Relaxed structures from a DFT study of Zr in place of Hf at the 180° domain wall on (110) in polar orthorhombic (Pca21) HfO2

They can include metastable forms and reference structures, such as a clean host or a free molecule. Learned potentials proposed many of the starting structures, and made any amorphous part.

The defect with the wall at one place (Hf71O144Zr), relaxed in r2SCAN+rVV10:
216
Lattice="10.0866 0 0 5.0433 7.2485 0 -0.0003 -2.2164 32.4521" pbc="T T T"
O 2.247 2.005 0.066
O 7.29 2.005 0.066
Hf 7.678 3.919 0.713
Hf 12.721 3.919 0.713
Hf 2.43 0.139 0.833
Hf 7.473 0.139 0.833
O 4.591 2.911 1.027
O 9.634 2.911 1.027
O 6.321 5.59 1.015
O 11.365 5.59 1.015
O 8.839 5.638 1.112
O 13.882 5.638 1.112
O 3.762 0.581 2.436
O 8.805 0.581 2.436
O 7.002 3.278 2.519
O 12.045 3.278 2.519
O 1.244 0.602 2.622
O 6.287 0.602 2.622
Hf 5.048 6.065 2.738
Hf 10.091 6.065 2.737
Hf 5.074 2.305 2.889
Hf 10.118 2.305 2.889
O 4.438 4.239 3.414
O 9.481 4.239 3.414
O 6.933 5.733 3.765
O 11.976 5.734 3.765
Hf 2.544 0.449 4.304
Hf 7.588 0.449 4.304
Hf 7.602 3.943 4.433
Hf 12.645 3.943 4.433
O 3.809 2.11 4.615
O 8.853 2.11 4.615
O 9.425 6.652 4.642
O 14.468 6.652 4.642
O 6.332 2.233 4.698
O 11.376 2.233 4.698
O 1.864 -0.126 6.125
O 6.907 -0.126 6.125
O 3.811 4.297 6.101
O 8.854 4.298 6.101
O 6.331 4.405 6.205
O 11.374 4.405 6.205
Hf 5.067 2.579 6.357
Hf 10.111 2.579 6.357
Hf 5.067 6.079 6.48
Hf 10.11 6.08 6.48
O 4.389 0.772 6.998
O 9.433 0.772 6.998
O 6.908 2.27 7.415
O 11.951 2.27 7.415
Hf 7.589 4.219 7.924
Hf 12.632 4.219 7.924
Hf 2.547 0.471 8.053
Hf 7.59 0.471 8.053
O 8.851 5.892 8.203
O 13.894 5.892 8.203
O 4.38 3.167 8.277
O 9.423 3.167 8.278
O 6.326 6.009 8.307
O 11.37 6.01 8.307
O 3.805 0.813 9.719
O 8.848 0.813 9.719
O 6.902 3.656 9.749
O 11.944 3.656 9.748
O 1.286 0.931 9.823
O 6.329 0.931 9.824
Hf 5.069 6.352 9.973
Hf 10.112 6.352 9.973
Hf 5.068 2.604 10.1
Hf 10.111 2.603 10.101
O 4.387 4.553 10.611
O 9.431 4.553 10.612
O 6.911 6.051 11.028
O 11.955 6.051 11.028
Hf 2.545 0.743 11.546
Hf 7.59 0.743 11.547
Hf 7.59 4.244 11.669
Hf 12.631 4.244 11.668
O 3.81 2.418 11.82
O 8.853 2.418 11.822
O 4.385 -0.299 11.902
O 9.429 -0.299 11.901
O 6.333 2.525 11.925
O 11.376 2.524 11.925
O 8.853 4.589 13.329
O 13.894 4.593 13.325
O 1.86 0.169 13.384
O 6.903 0.171 13.385
O 6.33 4.712 13.411
O 11.372 4.713 13.409
Hf 5.078 2.88 13.587
Hf 10.123 2.878 13.593
Hf 5.065 -0.874 13.722
Hf 10.108 -0.876 13.722
O 4.41 1.091 14.262
O 9.453 1.089 14.262
O 6.953 2.583 14.621
O 12.003 2.583 14.612
Hf 7.599 4.517 15.138
Hf 12.635 4.519 15.136
Hf 2.525 0.756 15.288
Hf 7.569 0.755 15.29
O 3.766 -1.028 15.405
O 8.809 -1.028 15.406
O 9.529 3.545 15.507
O 4.476 3.554 15.497
O 1.24 -1.009 15.591
O 6.282 -1.01 15.589
O 6.321 1.17 16.92
O 11.359 1.183 16.916
O 3.794 1.221 17.012
O 8.843 1.233 17.012
O 7.133 3.916 17.003
O 12.164 3.907 17
Hf 4.952 -0.569 17.197
Hf 9.996 -0.562 17.195
Zr 5.151 2.905 17.305
Hf 10.2 2.904 17.315
O 4.775 4.822 17.968
O 9.821 4.816 17.967
O 2.902 -0.842 18.108
O 7.946 -0.841 18.103
Hf 2.511 1.072 18.751
Hf 7.556 1.073 18.75
Hf 7.761 4.54 18.874
Hf 12.8 4.543 18.872
O 5.599 0.066 19.065
O 10.642 0.068 19.064
O 3.864 2.745 19.06
O 8.915 2.743 19.05
O 11.437 2.793 19.147
O 6.4 2.793 19.155
O 6.427 4.987 20.474
O 11.471 4.984 20.474
O 3.187 0.433 20.557
O 8.231 0.432 20.556
O 8.946 5.005 20.66
O 13.988 5.005 20.658
Hf 5.142 3.22 20.775
Hf 10.185 3.219 20.775
Hf 5.115 -0.54 20.927
Hf 10.158 -0.541 20.926
O 5.751 1.393 21.453
O 10.796 1.393 21.451
O 3.256 2.888 21.804
O 8.3 2.887 21.801
Hf 7.644 4.851 22.341
Hf 12.688 4.851 22.341
Hf 2.588 1.098 22.472
Hf 7.631 1.098 22.471
O 1.336 -0.735 22.654
O 6.38 -0.736 22.653
O 3.858 -0.613 22.736
O 8.901 -0.613 22.735
O 5.808 3.805 22.679
O 10.851 3.805 22.679
O 6.381 1.451 24.143
O 11.424 1.451 24.143
O 3.858 1.559 24.241
O 8.901 1.559 24.24
O 8.325 4.276 24.161
O 13.369 4.277 24.162
Hf 5.12 -0.266 24.396
Hf 10.163 -0.266 24.396
Hf 5.122 3.232 24.518
Hf 10.165 3.232 24.518
O 5.795 5.176 25.035
O 10.838 5.175 25.035
O 3.273 -0.572 25.449
O 8.316 -0.572 25.448
Hf 2.6 1.372 25.965
Hf 7.644 1.372 25.964
Hf 7.641 4.87 26.087
Hf 12.685 4.87 26.087
O 6.379 3.045 26.243
O 11.423 3.045 26.243
O 5.804 0.327 26.322
O 10.847 0.327 26.322
O 3.859 3.153 26.34
O 8.902 3.153 26.34
O 6.379 5.217 27.748
O 11.422 5.217 27.748
O 3.286 0.799 27.804
O 8.329 0.799 27.804
O 8.901 5.339 27.83
O 13.945 5.339 27.83
Hf 5.109 3.507 28.011
Hf 10.153 3.507 28.011
Hf 5.123 -0.247 28.142
Hf 10.166 -0.247 28.142
O 5.777 1.717 28.681
O 10.821 1.717 28.681
O 8.273 3.211 29.031
O 13.316 3.211 29.03
Hf 7.636 5.145 29.556
Hf 12.679 5.145 29.556
Hf 2.619 1.385 29.707
Hf 7.663 1.385 29.707
O 1.38 -0.401 29.824
O 6.423 -0.401 29.824
O 5.708 4.172 29.927
O 10.752 4.172 29.927
O 3.905 -0.381 30.009
O 8.948 -0.38 30.009
O 3.872 1.812 31.333
O 8.915 1.812 31.333
O 6.389 1.86 31.431
O 11.432 1.86 31.431
O 8.119 4.538 31.418
O 13.163 4.538 31.418
Hf 5.237 0.062 31.612
Hf 10.28 0.062 31.612
Hf 5.033 3.531 31.732
Hf 10.076 3.531 31.732
O 0.376 -1.804 32.38
O 5.42 -1.804 32.38

The defect with the wall at one place (Hf71O144Zr), relaxed in r2SCAN+rVV10:
216
Lattice="10.0866 0 0 5.0433 7.2485 0 -0.0003 -2.2164 32.4521" pbc="T T T"
O 2.248 2.005 0.065
O 7.292 2.005 0.065
Hf 7.678 3.918 0.713
Hf 12.722 3.918 0.713
Hf 2.431 0.139 0.833
Hf 7.474 0.139 0.833
O 4.592 2.912 1.027
O 9.635 2.912 1.027
O 6.322 5.59 1.015
O 11.365 5.59 1.015
O 8.839 5.638 1.112
O 13.882 5.638 1.112
O 3.762 0.581 2.436
O 8.806 0.581 2.436
O 7.003 3.278 2.518
O 12.046 3.278 2.518
O 1.245 0.602 2.622
O 6.288 0.602 2.622
Hf 5.048 6.065 2.737
Hf 10.091 6.065 2.737
Hf 5.075 2.305 2.888
Hf 10.118 2.305 2.889
O 4.439 4.239 3.414
O 9.482 4.239 3.414
O 6.933 5.733 3.765
O 11.976 5.733 3.765
Hf 2.545 0.448 4.304
Hf 7.588 0.448 4.304
Hf 7.602 3.943 4.433
Hf 12.645 3.943 4.433
O 3.81 2.11 4.614
O 8.853 2.11 4.614
O 9.425 6.651 4.641
O 14.469 6.651 4.641
O 6.333 2.233 4.698
O 11.376 2.233 4.698
O 1.863 -0.127 6.125
O 6.907 -0.126 6.125
O 3.811 4.297 6.101
O 8.854 4.297 6.101
O 6.332 4.404 6.205
O 11.375 4.404 6.205
Hf 5.068 2.579 6.356
Hf 10.111 2.579 6.357
Hf 5.068 6.079 6.479
Hf 10.111 6.079 6.479
O 4.389 0.772 6.996
O 9.433 0.772 6.996
O 6.908 2.269 7.416
O 11.951 2.269 7.416
Hf 7.589 4.219 7.926
Hf 12.632 4.219 7.926
Hf 2.547 0.47 8.052
Hf 7.591 0.47 8.053
O 8.851 5.891 8.203
O 13.894 5.891 8.202
O 4.381 3.167 8.278
O 9.424 3.167 8.278
O 6.327 6.009 8.307
O 11.371 6.009 8.307
O 3.807 0.813 9.715
O 8.85 0.813 9.715
O 1.285 0.93 9.826
O 6.329 0.93 9.827
O 6.902 3.655 9.751
O 11.945 3.655 9.75
Hf 5.067 6.351 9.973
Hf 10.11 6.351 9.972
Hf 5.068 2.604 10.1
Hf 10.111 2.604 10.101
O 4.381 4.551 10.612
O 9.425 4.552 10.613
O 6.903 6.045 11.034
O 11.946 6.046 11.034
Hf 2.545 0.744 11.545
Hf 7.59 0.743 11.545
Hf 7.589 4.246 11.673
Hf 12.631 4.246 11.673
O 3.807 2.418 11.82
O 8.85 2.418 11.821
O 4.379 -0.307 11.896
O 9.424 -0.307 11.896
O 6.329 2.535 11.931
O 11.372 2.534 11.931
O 8.848 4.586 13.339
O 13.89 4.59 13.336
O 1.859 0.18 13.368
O 6.902 0.182 13.37
O 6.328 4.705 13.444
O 11.37 4.706 13.443
Hf 5.068 2.879 13.589
Hf 10.113 2.877 13.594
Hf 5.066 -0.869 13.721
Hf 10.109 -0.871 13.721
O 4.385 1.081 14.232
O 9.429 1.079 14.231
O 6.905 2.576 14.657
O 11.954 2.577 14.65
Hf 7.591 4.518 15.166
Hf 12.627 4.52 15.166
Hf 2.544 0.767 15.29
Hf 7.59 0.768 15.292
O 8.854 6.192 15.44
O 13.895 6.193 15.442
O 1.288 -0.95 15.546
O 6.331 -0.949 15.546
O 4.38 3.483 15.514
O 9.431 3.475 15.523
O 3.806 1.102 16.95
O 8.856 1.117 16.951
O 6.338 1.228 17.038
O 11.376 1.239 17.034
O 11.951 3.944 17.007
O 6.92 3.95 17.01
Hf 5.082 -0.598 17.217
Hf 10.124 -0.592 17.216
Zr 5.064 2.9 17.336
Hf 10.111 2.9 17.345
O 4.407 4.873 17.888
O 9.46 4.863 17.887
O 1.915 -0.891 18.239
O 6.959 -0.892 18.241
Hf 2.554 1.041 18.762
Hf 7.599 1.043 18.764
Hf 7.573 4.531 18.916
Hf 12.613 4.532 18.915
O 3.765 2.746 19.036
O 8.813 2.747 19.029
O 4.481 0.07 19.132
O 9.526 0.074 19.133
O 6.292 2.767 19.222
O 11.328 2.767 19.213
O 6.318 4.96 20.54
O 11.361 4.958 20.541
O 2.071 0.436 20.625
O 7.115 0.435 20.625
O 8.845 5.007 20.637
O 13.888 5.007 20.637
Hf 4.954 3.209 20.818
Hf 9.998 3.209 20.819
Hf 5.158 -0.569 20.938
Hf 10.201 -0.57 20.938
O 4.771 1.343 21.587
O 9.815 1.343 21.587
O 7.945 2.936 21.724
O 12.986 2.935 21.725
Hf 7.556 4.849 22.37
Hf 12.599 4.849 22.37
Hf 2.717 1.069 22.492
Hf 7.761 1.069 22.492
O 3.869 -0.728 22.673
O 8.913 -0.728 22.673
O 5.602 3.84 22.686
O 10.644 3.84 22.686
O 1.351 -0.679 22.771
O 6.394 -0.679 22.771
O 6.431 1.511 24.099
O 11.474 1.511 24.1
O 8.232 4.209 24.175
O 13.275 4.209 24.175
O 3.903 1.532 24.278
O 8.947 1.532 24.278
Hf 5.141 -0.253 24.397
Hf 10.185 -0.253 24.397
Hf 5.116 3.234 24.548
Hf 10.159 3.234 24.548
O 5.747 5.169 25.072
O 10.79 5.169 25.072
O 3.249 -0.581 25.419
O 8.293 -0.581 25.419
Hf 2.602 1.377 25.963
Hf 7.646 1.377 25.963
Hf 7.632 4.871 26.088
Hf 12.675 4.87 26.088
O 5.804 0.339 26.306
O 10.847 0.338 26.306
O 6.378 3.039 26.275
O 11.422 3.039 26.276
O 3.855 3.153 26.351
O 8.898 3.152 26.351
O 3.282 0.793 27.799
O 8.326 0.793 27.799
O 6.377 5.228 27.754
O 11.42 5.228 27.754
O 8.9 5.342 27.829
O 13.943 5.342 27.829
Hf 5.11 3.51 28.015
Hf 10.153 3.51 28.015
Hf 5.124 -0.245 28.14
Hf 10.167 -0.245 28.14
O 5.77 1.713 28.686
O 10.814 1.713 28.686
O 8.268 3.211 29.032
O 13.312 3.211 29.032
Hf 7.637 5.147 29.556
Hf 12.681 5.147 29.556
Hf 2.619 1.385 29.706
Hf 7.662 1.385 29.706
O 1.381 -0.4 29.826
O 6.424 -0.4 29.826
O 5.709 4.172 29.929
O 10.753 4.172 29.929
O 3.908 -0.379 30.005
O 8.951 -0.379 30.005
O 3.872 1.812 31.333
O 8.915 1.811 31.333
O 6.39 1.86 31.431
O 11.433 1.86 31.431
O 8.122 4.54 31.418
O 13.165 4.54 31.418
Hf 5.238 0.063 31.611
Hf 10.281 0.063 31.611
Hf 5.033 3.531 31.733
Hf 10.076 3.531 31.733
O 0.378 -1.803 32.38
O 5.421 -1.803 32.38
